Relaxed structures from a DFT study of Nb on In's site in free-standing monolayer InSe

They can include metastable forms and reference structures, such as a clean host or a free molecule. Learned potentials proposed many of the starting structures, and made any amorphous part.

A slab (In71NbSe72, charge -2, net moment 4 μB), relaxed in r2SCAN+rVV10:
144
Lattice="24.0428 0 0 -12.0214 20.8217 0 0 0 21" pbc="T T F"
Se 20.043 2.313 7.643
Se 0.012 2.213 7.746
Se 4.003 2.299 7.699
Se 8.011 2.318 7.66
Se 12.023 2.315 7.656
Se 16.037 2.312 7.66
Se -1.992 5.772 7.664
Se 2.004 5.77 7.671
Se 6.007 5.777 7.676
Se 10.017 5.785 7.662
Se 14.028 5.785 7.657
Se 18.04 5.781 7.662
Se -4.001 9.246 7.662
Se 0.005 9.245 7.673
Se 4.012 9.246 7.675
Se 8.017 9.254 7.666
Se 12.021 9.257 7.662
Se 16.03 9.254 7.658
Se -6.007 12.724 7.655
Se -1.999 12.721 7.664
Se 2.011 12.721 7.666
Se 6.022 12.727 7.673
Se 10.024 12.733 7.673
Se 14.022 12.727 7.66
Se -8.017 16.204 7.674
Se -4.005 16.194 7.66
Se 0.006 16.194 7.662
Se 4.019 16.197 7.668
Se 8.029 16.204 7.666
Se 12.035 16.209 7.697
Se -10.088 19.708 7.703
Se -6.018 19.666 7.675
Se -2 19.665 7.653
Se 2.015 19.666 7.658
Se 6.029 19.665 7.659
Se 10.115 19.709 7.743
In 8.01 0 8.931
In -1.971 3.433 8.929
In 10.015 3.467 8.934
In 14.033 3.467 8.93
In 18.057 3.458 8.932
In -3.99 6.926 8.938
In 0.004 6.923 8.949
In 8.01 6.938 8.941
In 12.024 6.941 8.934
In 16.037 6.938 8.931
In -6.005 10.41 8.93
In -2 10.405 8.94
In 2.007 10.406 8.944
In 6.014 10.411 8.945
In 10.019 10.418 8.94
In 14.028 10.417 8.935
In -8.015 13.887 8.931
In -4.007 13.882 8.935
In 0.005 13.88 8.937
In 4.014 13.883 8.941
In 8.024 13.901 8.947
In -10.01 17.42 8.949
In -6.011 17.353 8.946
In -2.003 17.353 8.933
In 2.012 17.353 8.935
In 6.03 17.36 8.943
In -8.068 20.784 8.95
In 0.005 20.819 8.927
In 4.03 20.817 8.933
In 8.065 20.815 8.926
In 1.972 3.444 8.96
In 6.001 3.457 8.953
In 3.996 6.925 8.951
In 12.03 13.899 8.951
In 10.027 17.396 8.955
In -12.005 20.816 9.388
In 3.946 0.004 11.743
In 8.018 0.005 11.715
In 12.027 -0.001 11.715
In 20.061 0.014 11.71
In 1.975 3.449 11.745
In 22.042 3.444 11.714
In 6.004 3.464 11.738
In 10.016 3.47 11.722
In 14.031 3.468 11.717
In 18.047 3.463 11.72
In -3.994 6.933 11.726
In 0 6.925 11.74
In 3.994 6.929 11.74
In 8.011 6.941 11.729
In 12.023 6.941 11.721
In 16.035 6.939 11.719
In -6.006 10.409 11.718
In -2.001 10.408 11.728
In 2.005 10.408 11.732
In 6.011 10.413 11.733
In 10.018 10.416 11.728
In 14.026 10.415 11.723
In -4.009 13.886 11.724
In 0.003 13.881 11.725
In 4.012 13.884 11.729
In 8.02 13.902 11.736
In 12.025 13.892 11.736
In 16.028 13.877 11.715
In -10.049 17.403 11.743
In -6.026 17.362 11.734
In -2.007 17.353 11.722
In 2.009 17.353 11.724
In 6.026 17.362 11.734
In 10.024 17.39 11.74
In 4.021 20.817 11.721
Nb -11.712 20.646 12.209
Se -0.026 2.27 12.984
Se 4.01 2.323 13.022
Se 8.023 2.315 13.005
Se 12.025 2.314 12.992
Se 16.03 2.314 12.992
Se 20.031 2.317 13.011
Se -2.008 5.782 13.01
Se 2.002 5.784 13.027
Se 6.014 5.786 13.008
Se 10.022 5.785 12.999
Se 14.028 5.783 12.993
Se 18.033 5.783 12.994
Se -4.008 9.253 12.999
Se 0.001 9.254 13.004
Se 4.01 9.253 13.007
Se 8.018 9.254 13.005
Se 12.024 9.253 12.999
Se 16.031 9.253 12.994
Se -6.008 12.718 12.994
Se -2.003 12.726 12.998
Se 2.006 12.726 13.003
Se 6.015 12.727 13.005
Se 10.018 12.724 13.006
Se 14.029 12.719 13.005
Se -8.023 16.174 12.984
Se -4.009 16.198 12.999
Se 0.001 16.197 12.996
Se 4.01 16.197 12.999
Se 8.015 16.2 13.022
Se 12.016 16.19 13.019
Se -5.997 19.685 12.984
Se -1.995 19.669 12.993
Se 2.006 19.669 12.995
Se 6.011 19.671 13.004
Se 10.045 19.712 12.98
Se -9.751 19.511 13.357

A slab (In71NbSe72, charge -2, net moment 4 μB), relaxed in r2SCAN+rVV10:
144
Lattice="24.0428 0 0 -12.0214 20.8217 0 0 0 21" pbc="T T F"
Se 4.007 2.313 7.646
Se -0.007 2.216 7.741
Se 8.011 2.312 7.664
Se 12.024 2.316 7.661
Se 16.036 2.318 7.662
Se 20.043 2.3 7.7
Se -2 5.772 7.671
Se 1.997 5.773 7.664
Se 6.008 5.782 7.664
Se 10.02 5.785 7.659
Se 14.03 5.786 7.665
Se 18.04 5.778 7.677
Se -4.007 9.248 7.677
Se -0.001 9.246 7.674
Se 4.005 9.247 7.663
Se 8.017 9.255 7.66
Se 12.026 9.258 7.665
Se 16.031 9.256 7.669
Se -6.016 12.728 7.678
Se -2.007 12.723 7.67
Se 2.003 12.723 7.667
Se 6.011 12.725 7.657
Se 10.025 12.729 7.663
Se 14.024 12.734 7.677
Se -8.024 16.205 7.673
Se -4.015 16.198 7.674
Se -0.002 16.196 7.668
Se 4.009 16.196 7.664
Se 8.02 16.204 7.677
Se 12.013 16.208 7.699
Se -10.107 19.708 7.743
Se -6.024 19.665 7.665
Se -2.01 19.667 7.664
Se 2.004 19.666 7.658
Se 6.022 19.666 7.678
Se 10.09 19.706 7.7
In 12.02 -0.001 8.932
In 16.037 0.001 8.934
In 1.976 3.433 8.928
In 5.992 3.459 8.936
In 10.015 3.468 8.934
In 14.032 3.468 8.937
In 0 6.923 8.949
In 3.994 6.927 8.938
In 8.011 6.939 8.933
In 12.023 6.942 8.936
In 16.037 6.939 8.943
In -6.009 10.412 8.949
In -2.002 10.407 8.946
In 2.004 10.406 8.941
In 6.009 10.411 8.932
In 10.019 10.418 8.937
In 14.028 10.419 8.943
In -4.01 13.885 8.947
In -0.001 13.881 8.941
In 4.011 13.883 8.938
In 8.019 13.888 8.935
In -2.008 17.355 8.942
In 2.008 17.354 8.938
In 10.015 17.419 8.95
In -8.06 20.816 8.93
In -4.025 20.818 8.939
In 8.073 20.785 8.95
In -1.968 3.445 8.958
In 18.046 3.458 8.954
In -3.992 6.926 8.952
In -8.019 13.902 8.953
In 12.018 13.899 8.954
In -10.024 17.395 8.96
In -6.026 17.36 8.95
In 6.015 17.354 8.95
In 12.01 20.816 9.377
In 3.988 0.014 11.715
In 12.02 0 11.72
In 16.028 0.006 11.719
In 20.096 0.002 11.745
In 2.006 3.446 11.713
In -1.97 3.452 11.744
In 6 3.465 11.724
In 10.016 3.469 11.721
In 14.031 3.471 11.725
In 18.042 3.466 11.739
In -3.99 6.93 11.741
In 0.004 6.926 11.74
In 3.998 6.933 11.726
In 8.012 6.94 11.721
In 12.024 6.942 11.724
In 16.036 6.942 11.731
In -6.006 10.413 11.736
In -2.001 10.409 11.734
In 2.006 10.409 11.729
In 6.01 10.41 11.72
In 10.021 10.416 11.725
In 14.029 10.416 11.731
In -8.014 13.901 11.741
In -4.007 13.885 11.735
In 0.002 13.882 11.73
In 4.013 13.887 11.727
In 8.019 13.879 11.719
In 12.023 13.892 11.74
In -10.019 17.388 11.745
In -6.021 17.362 11.741
In -2.005 17.354 11.73
In 2.012 17.354 11.727
In 6.03 17.362 11.739
In 10.052 17.404 11.745
In -4.017 20.818 11.727
Nb 11.72 20.65 12.201
Se 0.032 2.272 12.985
Se 4.015 2.318 13.014
Se 8.016 2.316 12.996
Se 12.022 2.316 12.996
Se 16.025 2.316 13.008
Se 20.038 2.324 13.021
Se -1.997 5.785 13.027
Se 2.011 5.782 13.01
Se 6.013 5.785 12.996
Se 10.019 5.785 12.996
Se 14.026 5.786 13.001
Se 18.034 5.788 13.01
Se -4.004 9.253 13.01
Se 0.004 9.254 13.006
Se 4.012 9.253 13
Se 8.016 9.254 12.996
Se 12.023 9.254 13.001
Se 16.03 9.255 13.008
Se -6.01 12.727 13.011
Se -2.001 12.726 13.008
Se 2.008 12.726 13.001
Se 6.012 12.719 12.998
Se 10.018 12.72 13.008
Se 14.029 12.724 13.011
Se -8.009 16.199 13.028
Se -4.005 16.198 13.007
Se 0.004 16.197 13.001
Se 4.013 16.198 13.003
Se 8.027 16.176 12.99
Se 12.031 16.19 13.023
Se -10.041 19.713 12.982
Se -6.007 19.672 13.011
Se -2.002 19.67 13.001
Se 1.999 19.67 12.997
Se 5.998 19.685 12.989
Se 9.759 19.517 13.354

A slab (In71NbSe72, charge +2), relaxed in HSE06:
144
Lattice="24.2335 0 0 -12.1167 20.9868 0 0 0 21" pbc="T T F"
Se 4.08 2.355 7.793
Se 20.162 2.356 7.793
Se -2.016 5.864 7.828
Se 2.024 5.864 7.829
Se -8.047 16.309 7.829
Se 8.053 16.308 7.828
Se 12.121 16.283 7.794
Se -6.026 19.808 7.829
Se 6.033 19.807 7.828
Se 8.094 2.332 7.863
Se 12.121 2.331 7.858
Se 16.148 2.332 7.864
Se 6.067 5.843 7.863
Se 10.103 5.833 7.858
Se 14.138 5.833 7.858
Se 18.174 5.843 7.863
Se -4.034 9.336 7.866
Se 0.004 9.337 7.872
Se 4.042 9.336 7.867
Se 8.079 9.331 7.858
Se 12.12 9.328 7.858
Se 16.161 9.331 7.857
Se -6.048 12.825 7.866
Se -2.013 12.829 7.869
Se 2.021 12.829 7.869
Se 6.056 12.825 7.868
Se 10.093 12.818 7.864
Se 14.147 12.818 7.863
Se -4.029 16.322 7.872
Se 0.004 16.323 7.869
Se 4.037 16.322 7.874
Se -2.01 19.819 7.868
Se 2.018 19.819 7.868
Se 0.004 2.244 8.027
Se -10.172 19.868 8.027
Se 10.179 19.868 8.025
In 4.096 0.026 9.016
In 20.144 0.025 9.013
In 2.07 3.534 9.016
In 22.171 3.535 9.016
In 10.094 17.433 9.013
In 14.147 17.433 9.017
In 8.1 0.003 9.114
In 12.121 0.008 9.122
In 16.141 0.003 9.116
In 6.091 3.516 9.101
In 10.116 3.508 9.116
In 14.125 3.509 9.117
In 18.151 3.516 9.102
In -4.046 7.014 9.113
In 0.004 7.012 9.107
In 4.053 7.013 9.114
In 8.096 7.006 9.116
In 12.12 6.998 9.116
In 16.144 7.006 9.116
In -6.06 10.493 9.121
In -2.018 10.504 9.126
In 2.026 10.504 9.126
In 6.067 10.493 9.122
In 10.101 10.479 9.117
In 14.14 10.478 9.116
In -8.066 13.976 9.113
In -4.029 13.987 9.126
In 0.004 13.994 9.128
In 4.037 13.987 9.127
In 8.073 13.977 9.115
In 12.121 13.96 9.101
In -6.042 17.484 9.108
In -2.007 17.489 9.127
In 2.014 17.489 9.127
In 6.051 17.485 9.109
In 0.003 0.002 9.472
In 4.292 0.163 11.801
In 19.947 0.165 11.798
In 2.287 3.635 11.801
In 21.953 3.637 11.801
In 10.116 17.193 11.798
In 14.126 17.194 11.802
In 8.121 0.004 11.922
In 12.121 0.009 11.924
In 16.121 0.004 11.923
In 6.141 3.545 11.911
In 10.124 3.512 11.918
In 14.117 3.512 11.918
In 18.101 3.545 11.912
In -4.057 7.031 11.92
In 0.004 7.001 11.909
In 4.064 7.031 11.921
In 8.104 7.012 11.917
In 12.12 6.998 11.919
In 16.137 7.012 11.917
In -2.015 10.503 11.926
In 2.023 10.503 11.927
In 6.068 10.492 11.924
In 10.1 10.469 11.918
In 14.141 10.469 11.917
In 18.173 10.492 11.922
In 12.121 13.903 11.912
In -8.056 13.958 11.92
In -4.028 13.99 11.926
In 0.004 13.994 11.929
In 4.036 13.99 11.927
In 8.064 13.959 11.923
In -6.052 17.49 11.909
In -2.009 17.487 11.927
In 2.017 17.487 11.927
In 6.061 17.49 11.91
Nb 0.003 0.002 12.368
Se 0.003 2.329 12.831
Se -10.098 19.825 12.831
Se 10.106 19.826 12.834
Se 8.103 2.335 13.177
Se 12.121 2.334 13.187
Se 16.139 2.335 13.177
Se 4.096 2.365 13.207
Se 20.145 2.365 13.207
Se -2.023 5.833 13.186
Se 2.03 5.832 13.186
Se 6.074 5.85 13.177
Se 10.104 5.834 13.18
Se 14.137 5.834 13.18
Se 18.167 5.85 13.176
Se -4.036 9.337 13.186
Se 0.004 9.315 13.174
Se 4.044 9.337 13.187
Se 8.082 9.33 13.187
Se 12.121 9.326 13.18
Se 16.16 9.33 13.186
Se -6.048 12.823 13.186
Se -2.014 12.828 13.188
Se 2.022 12.828 13.189
Se 6.057 12.823 13.188
Se 10.092 12.809 13.177
Se 14.15 12.808 13.176
Se -8.076 16.318 13.187
Se -4.048 16.333 13.174
Se 0.004 16.324 13.189
Se 4.056 16.333 13.174
Se 8.086 16.32 13.187
Se 12.121 16.264 13.207
Se -6.051 19.829 13.187
Se -2.009 19.82 13.187
Se 2.017 19.82 13.188
Se 6.06 19.829 13.187

A slab (In71NbSe72, charge +1, net moment 1 μB), relaxed in HSE06:
144
Lattice="24.2335 0 0 -12.1167 20.9868 0 0 0 21" pbc="T T F"
Se 20.175 2.348 7.818
Se 4.051 2.359 7.818
Se -2.018 5.841 7.838
Se -8.054 16.306 7.818
Se 12.103 16.3 7.819
Se -6.03 19.808 7.813
Se 6.044 19.813 7.829
Se 8.079 2.335 7.86
Se 12.114 2.333 7.853
Se 16.147 2.333 7.852
Se 2.015 5.834 7.859
Se 6.058 5.84 7.864
Se 10.094 5.834 7.859
Se 14.132 5.833 7.855
Se 18.17 5.839 7.853
Se -4.037 9.328 7.861
Se 0.001 9.328 7.867
Se 4.037 9.327 7.872
Se 8.074 9.33 7.864
Se 12.113 9.329 7.86
Se 16.154 9.331 7.856
Se -6.054 12.82 7.858
Se -2.015 12.823 7.861
Se 2.021 12.824 7.866
Se 6.058 12.826 7.871
Se 10.09 12.822 7.865
Se 14.135 12.823 7.863
Se -4.031 16.318 7.858
Se 0.003 16.32 7.859
Se 4.038 16.321 7.865
Se 8.07 16.322 7.855
Se -2.013 19.82 7.855
Se 2.018 19.819 7.857
Se -0.006 2.238 7.958
Se -10.164 19.861 7.972
Se 10.172 19.872 7.96
In 4.078 0.013 9.015
In 20.17 0.012 9.046
In 14.145 17.455 9.019
In 8.089 0 9.101
In 12.12 0.005 9.11
In 16.151 0.003 9.103
In 2.014 3.494 9.064
In 6.067 3.51 9.105
In 10.103 3.504 9.112
In 14.128 3.503 9.108
In 18.161 3.508 9.097
In 22.198 3.507 9.056
In -0.006 6.999 9.113
In 4.039 6.998 9.121
In 8.082 7.002 9.118
In 12.115 6.997 9.114
In 16.148 7.001 9.11
In 20.191 6.997 9.108
In -2.02 10.495 9.118
In 2.019 10.496 9.123
In 6.058 10.493 9.124
In 10.095 10.487 9.119
In 14.135 10.486 9.114
In 18.174 10.488 9.114
In -8.071 13.982 9.105
In -4.034 13.985 9.113
In 0.001 13.99 9.118
In 4.036 13.99 9.122
In 8.075 13.989 9.12
In 12.112 13.979 9.108
In -6.051 17.486 9.089
In -2.011 17.489 9.111
In 2.017 17.489 9.115
In 6.051 17.494 9.108
In 10.096 17.492 9.057
In 0.001 -0.001 9.442
In 4.222 0.123 11.8
In 20.087 0.077 11.835
In 22.117 3.542 11.848
In 14.122 17.273 11.805
In 8.104 0.001 11.906
In 12.121 0.006 11.91
In 16.143 0.005 11.907
In 2.101 3.528 11.862
In 6.092 3.529 11.91
In 10.108 3.505 11.911
In 14.126 3.505 11.909
In 18.141 3.52 11.899
In -0.007 6.992 11.914
In 4.039 7.001 11.923
In 8.086 7.005 11.918
In 12.116 6.997 11.915
In 16.145 7.002 11.91
In 20.187 7.002 11.911
In -2.019 10.494 11.918
In 2.016 10.496 11.922
In 6.058 10.493 11.925
In 10.094 10.482 11.919
In 14.136 10.481 11.914
In 18.174 10.486 11.914
In 12.108 13.945 11.913
In -8.064 13.969 11.909
In -4.034 13.988 11.912
In 0.001 13.991 11.918
In 4.035 13.993 11.921
In 8.072 13.986 11.922
In 10.113 17.382 11.854
In -6.059 17.491 11.891
In -2.014 17.488 11.911
In 2.018 17.49 11.915
In 6.057 17.499 11.908
Nb -12.104 20.969 12.337
Se -10.067 19.812 12.902
Se -0.031 2.326 13.124
Se 10.073 19.851 13.091
Se 4.06 2.348 13.183
Se 8.084 2.331 13.162
Se 12.116 2.333 13.17
Se 16.147 2.335 13.161
Se 20.169 2.348 13.166
Se -2.026 5.818 13.172
Se 2.01 5.808 13.175
Se 6.062 5.84 13.177
Se 10.098 5.831 13.172
Se 14.134 5.831 13.169
Se 18.168 5.837 13.165
Se -4.039 9.324 13.171
Se -0.002 9.317 13.172
Se 4.034 9.325 13.179
Se 8.076 9.329 13.181
Se 12.116 9.327 13.174
Se 16.155 9.328 13.173
Se -6.054 12.821 13.17
Se -2.02 12.826 13.173
Se 2.018 12.827 13.178
Se 6.057 12.83 13.179
Se 10.09 12.818 13.178
Se 14.141 12.821 13.165
Se -8.079 16.322 13.165
Se -4.05 16.331 13.155
Se 0 16.325 13.172
Se 4.048 16.332 13.168
Se 8.089 16.341 13.173
Se 12.115 16.297 13.187
Se -6.057 19.825 13.163
Se -2.014 19.821 13.168
Se 2.021 19.823 13.168
Se 6.062 19.833 13.169

A slab (In71NbSe72, charge +1, net moment 1 μB), relaxed in HSE06:
144
Lattice="24.2335 0 0 -12.1167 20.9868 0 0 0 21" pbc="T T F"
Se 20.175 2.35 7.818
Se 4.05 2.361 7.819
Se -2.018 5.841 7.841
Se -8.055 16.308 7.819
Se 12.103 16.301 7.82
Se -6.03 19.809 7.812
Se 6.043 19.813 7.828
Se 8.08 2.336 7.86
Se 12.114 2.334 7.854
Se 16.147 2.334 7.854
Se 2.015 5.834 7.86
Se 6.058 5.841 7.864
Se 10.094 5.834 7.86
Se 14.132 5.834 7.856
Se 18.171 5.84 7.855
Se -4.037 9.328 7.862
Se 0.001 9.328 7.868
Se 4.037 9.327 7.872
Se 8.074 9.331 7.864
Se 12.113 9.33 7.861
Se 16.154 9.331 7.856
Se -6.054 12.821 7.859
Se -2.015 12.823 7.862
Se 2.021 12.824 7.866
Se 6.057 12.826 7.871
Se 10.09 12.823 7.866
Se 14.135 12.824 7.863
Se -4.031 16.319 7.858
Se 0.003 16.32 7.86
Se 4.038 16.321 7.866
Se 8.07 16.323 7.855
Se -2.012 19.82 7.855
Se 2.018 19.82 7.858
Se -0.005 2.238 7.959
Se -10.165 19.863 7.973
Se 10.172 19.873 7.962
In 4.079 0.014 9.014
In 20.169 0.013 9.043
In 14.145 17.457 9.02
In 8.089 0.001 9.101
In 12.12 0.006 9.111
In 16.151 0.003 9.104
In 2.014 3.495 9.067
In 6.067 3.511 9.105
In 10.103 3.505 9.112
In 14.129 3.504 9.11
In 18.161 3.509 9.098
In 22.2 3.507 9.058
In -4.042 6.997 9.11
In -0.006 6.999 9.115
In 4.039 6.998 9.122
In 8.082 7.002 9.118
In 12.115 6.998 9.114
In 16.148 7.001 9.111
In -2.02 10.495 9.119
In 2.018 10.496 9.124
In 6.058 10.493 9.124
In 10.095 10.487 9.119
In 14.135 10.486 9.114
In 18.174 10.489 9.114
In -8.072 13.983 9.105
In -4.034 13.985 9.113
In 0.001 13.991 9.119
In 4.035 13.99 9.122
In 8.074 13.989 9.12
In 12.112 13.979 9.108
In -6.05 17.487 9.09
In -2.011 17.489 9.112
In 2.017 17.49 9.116
In 6.051 17.494 9.108
In 10.095 17.492 9.058
In 0.001 -0.001 9.445
In 4.221 0.122 11.799
In 20.081 0.081 11.832
In 14.123 17.278 11.807
In 8.103 0.002 11.905
In 12.121 0.007 11.911
In 16.142 0.005 11.908
In 2.099 3.527 11.864
In 6.091 3.53 11.909
In 10.108 3.506 11.912
In 14.126 3.505 11.91
In 18.141 3.522 11.9
In 22.121 3.541 11.85
In -0.007 6.993 11.915
In 4.039 7 11.924
In 8.086 7.005 11.918
In 12.116 6.997 11.915
In 16.145 7.003 11.911
In 20.187 7.001 11.912
In -2.02 10.495 11.919
In 2.016 10.496 11.923
In 6.057 10.493 11.925
In 10.094 10.482 11.919
In 14.136 10.481 11.914
In 18.174 10.487 11.915
In 12.109 13.946 11.913
In -8.065 13.97 11.909
In -4.034 13.989 11.913
In 0.001 13.992 11.919
In 4.035 13.993 11.922
In 8.071 13.985 11.923
In 10.113 17.377 11.854
In -6.058 17.492 11.891
In -2.014 17.489 11.911
In 2.018 17.49 11.916
In 6.056 17.5 11.909
Nb -12.104 20.965 12.34
Se -10.064 19.815 12.908
Se -0.03 2.324 13.129
Se 10.07 19.851 13.083
Se 4.06 2.348 13.182
Se 8.083 2.332 13.162
Se 12.116 2.334 13.171
Se 16.148 2.335 13.162
Se 20.17 2.349 13.167
Se -2.025 5.817 13.174
Se 2.011 5.809 13.176
Se 6.062 5.84 13.177
Se 10.097 5.831 13.173
Se 14.134 5.832 13.169
Se 18.168 5.838 13.166
Se -4.039 9.325 13.172
Se -0.002 9.318 13.173
Se 4.034 9.325 13.179
Se 8.076 9.329 13.182
Se 12.116 9.328 13.174
Se 16.155 9.329 13.174
Se -6.054 12.822 13.171
Se -2.02 12.826 13.174
Se 2.018 12.827 13.178
Se 6.057 12.83 13.179
Se 10.09 12.819 13.178
Se 14.141 12.821 13.166
Se -8.079 16.323 13.165
Se -4.05 16.331 13.156
Se 0 16.325 13.172
Se 4.048 16.333 13.169
Se 8.088 16.34 13.174
Se 12.116 16.298 13.188
Se -6.056 19.826 13.163
Se -2.014 19.821 13.168
Se 2.02 19.824 13.169
Se 6.062 19.834 13.17

A slab (In71NbSe72, charge +1, net moment 1 μB), relaxed in HSE06:
144
Lattice="24.2335 0 0 -12.1167 20.9868 0 0 0 21" pbc="T T F"
Se 4.061 2.347 7.823
Se 20.168 2.335 7.816
Se 2.023 5.849 7.839
Se -2.019 5.858 7.817
Se -8.052 16.308 7.812
Se 12.104 16.298 7.814
Se -6.038 19.814 7.834
Se 8.084 2.333 7.868
Se 12.116 2.33 7.865
Se 16.147 2.329 7.862
Se 6.061 5.836 7.869
Se 10.097 5.83 7.867
Se 14.133 5.829 7.861
Se 18.172 5.834 7.855
Se -4.036 9.334 7.855
Se 0.005 9.336 7.864
Se 4.043 9.333 7.871
Se 8.075 9.328 7.866
Se 12.114 9.326 7.861
Se 16.156 9.328 7.854
Se -6.05 12.823 7.853
Se -2.011 12.829 7.861
Se 2.025 12.83 7.869
Se 6.06 12.83 7.874
Se 10.09 12.819 7.862
Se 14.138 12.82 7.854
Se -4.028 16.323 7.861
Se 0.007 16.325 7.868
Se 4.043 16.325 7.874
Se 8.073 16.326 7.854
Se -2.011 19.822 7.869
Se 2.025 19.821 7.873
Se 6.058 19.816 7.853
Se -0.005 2.251 7.963
Se -10.169 19.858 7.962
Se 10.185 19.873 7.954
In 4.057 0.002 9.032
In 2.028 3.51 9.038
In 22.185 3.523 9.027
In 14.145 17.451 9.02
In 8.089 0.001 9.115
In 12.124 0.003 9.125
In 16.159 0.002 9.12
In 20.197 0.005 9.064
In 6.072 3.506 9.112
In 10.106 3.502 9.122
In 14.13 3.501 9.119
In 18.162 3.504 9.102
In -4.042 7.004 9.101
In -0.003 7.003 9.099
In 4.044 7.004 9.118
In 8.085 7.001 9.123
In 12.117 6.996 9.119
In 16.149 7 9.111
In -6.06 10.492 9.109
In -2.019 10.5 9.114
In 2.023 10.501 9.123
In 6.064 10.498 9.126
In 10.097 10.487 9.119
In 14.137 10.486 9.11
In -8.072 13.984 9.097
In -4.033 13.988 9.113
In 0.005 13.994 9.123
In 4.04 13.993 9.128
In 8.081 13.994 9.12
In 12.115 13.977 9.1
In -6.053 17.483 9.094
In -2.01 17.489 9.121
In 2.022 17.49 9.128
In 6.059 17.49 9.121
In 10.102 17.491 9.063
In 0.009 0.005 9.439
In 4.18 0.098 11.824
In 2.166 3.566 11.831
In 22.051 3.577 11.813
In 14.123 17.3 11.806
In 8.098 0 11.918
In 12.125 0.003 11.926
In 16.157 0.002 11.922
In 20.138 0.051 11.859
In 6.101 3.523 11.917
In 10.111 3.503 11.922
In 14.128 3.503 11.919
In 18.138 3.513 11.905
In -4.05 7.013 11.905
In -0.005 6.994 11.9
In 4.047 7.012 11.921
In 8.089 7.005 11.923
In 12.118 6.997 11.92
In 16.147 7.002 11.912
In -2.019 10.498 11.914
In 2.02 10.499 11.922
In 6.065 10.499 11.927
In 10.097 10.484 11.919
In 14.137 10.482 11.911
In 18.173 10.492 11.909
In -8.068 13.972 11.901
In -4.035 13.99 11.912
In 0.003 13.993 11.923
In 4.04 13.995 11.928
In 8.08 13.992 11.923
In 12.11 13.951 11.903
In 10.113 17.417 11.859
In -6.062 17.486 11.895
In -2.014 17.487 11.919
In 2.023 17.489 11.927
In 6.066 17.494 11.921
Nb 0.043 0.023 12.334
Se -0.031 2.359 13.002
Se -10.086 19.781 12.982
Se 10.123 19.839 13.143
Se 4.061 2.344 13.188
Se 8.087 2.33 13.176
Se 12.119 2.332 13.183
Se 16.149 2.334 13.175
Se 20.172 2.343 13.173
Se -2.026 5.827 13.164
Se 2.015 5.819 13.172
Se 6.061 5.839 13.178
Se 10.1 5.831 13.179
Se 14.138 5.832 13.175
Se 18.174 5.836 13.162
Se -4.04 9.331 13.168
Se -0.001 9.315 13.164
Se 4.039 9.332 13.18
Se 8.079 9.33 13.184
Se 12.119 9.329 13.174
Se 16.157 9.329 13.17
Se -6.056 12.824 13.166
Se -2.019 12.826 13.174
Se 2.021 12.827 13.182
Se 6.065 12.834 13.182
Se 10.096 12.819 13.175
Se 14.141 12.822 13.16
Se -8.084 16.319 13.16
Se -4.051 16.329 13.161
Se 0.001 16.324 13.18
Se 4.052 16.331 13.18
Se 8.1 16.341 13.178
Se 12.115 16.299 13.171
Se -6.068 19.822 13.168
Se -2.016 19.819 13.178
Se 2.029 19.823 13.181
Se 6.084 19.832 13.178
